Simulation summary

1. tetragonal La2Mn2O3Se2 (I4/mmm): r2SCAN shifted to the HSE06 gap calculated onset above band gap 0.58 eV, onset of direct absorption at 10 per μm 3.53 eV, direct absorption at 589 nm 0.00 per μm, efficiency of an ideal solar cell 0.5 μm thick by direct absorption 2.6 %